{"compound": "monoclinic BiScO3 (010)/cubic Ge (110)", "method": "r2SCAN+rVV10", "interface separation energy [J/m²]": 1.35, "shortest nearest-neighbor distance across the interface [angstrom]": 1.83, "interface dipole potential [eV]": -1.08}
{"compound": "bcc Na (111)/A15 Nb3Te (110), lattice match 4", "method": "r2SCAN+rVV10", "interface separation energy [J/m²]": 1.27, "shortest nearest-neighbor distance across the interface [angstrom]": 3.12, "work function difference (Na minus Nb3Te) [eV]": -0.884}